Computed values

r2SCAN gives Y6CSe5 [C2/m] a bulk modulus K of 82 GPa.
r2SCAN predicts that Sc6P2SeS3 [C2/m] has a minimum Sc–S interatomic distance of 2.56 Å, a minimum Sc–P interatomic distance of 2.58 Å and a minimum Sc–Se interatomic distance of 2.74 Å.